First-principles data

When a neutral Ni-on-Se antisite in Ni3Bi2Se2 (I213) (28-atom cell) is calculated with DFT-r2SCAN, the mean radial shift ⟨Δr⟩ of the defect's first neighbours (negative if inward) is -0.218 angstrom and the largest host-atom relaxation distance is 0.350 angstrom.